Computed values

* InMgLiTeO6 [R3]: r2SCAN magnetic moment per atom 0.00 μB/atom
* orthorhombic VPrO3: r2SCAN+U (remark: 4f moments left out) magnetic moment per atom 0.00 μB/atom